Computed values

Compound, Case, Theory, Remark, Energy to desorb the etch product [eV]
amorphous-state ZrF₄, "reaction Zr(C2H5)2* + 2 F* → Zr vacancy + ZrF2(C2H5)2(g) at a top Zr atom (originally bonded to 6 F), 1.39 nm² cell", HSE06-D3(BJ)//r²SCAN+rVV10, not checked against measurements; one site of one small amorphous model, 2.95